Computed values

At the r2SCAN+rVV10 level, cubic Co2TiGe (No. 225) shows a net magnetic moment μ of 0.50 μ_B/atom. Measurements on Co2TiGe (Fm-3m) find a saturation moment per atom of 0.485 μB (L2_1).